First-principles data

compound	space group	system	functional	volume [A^3/atom]
Ga2Te5	I4/m	+1.5% uniaxial strain along [100]	HSE06	33.2
Si5C	I-4m2	-	r2SCAN	16.5
Ca4Zn2SbAsBi2	Cm	-	PET-MAD-S 1.6 (machine-learned potential)	27.5
SnCsF2Br	Cm	-	LDA	26.5